First-principles data

Task: estimate the ωB97X-D3(BJ) result for the gas-phase ligand exchange TaH3I2 + SiH4 → TaH4I + SiH3I.
Answer: length of the newly formed Ta–H bond in the first product 1.75 Å, first-product Mayer bond order for the newly created Ta–H bond 0.97, first product's Hirshfeld charge on tantalum 0.52 e, Si–I internuclear separation for the new bond in the second-listed product 2.42 Å, Mayer bond order of the new Si-I bond in the second product 1.14 and Hirshfeld partial charge q(Si) in the second product 0.28 e

Task: estimate the ωB97X-D3(BJ) result for the gas-phase ligand exchange TaCp(CO)4 + AlH3 → TaH(CO)4 + AlH2Cp.
Answer: length of the newly formed Ta–H bond in the first product 1.87 Å, first-product Mayer bond order for the newly created Ta–H bond 0.96, first product's Hirshfeld charge on tantalum 0.35 e, Al–C internuclear separation for the new bond in the second-listed product 2.23 Å, Mayer bond order of the new Al-C bond in the second product 1.88 and Hirshfeld partial charge q(Al) in the second product 0.40 e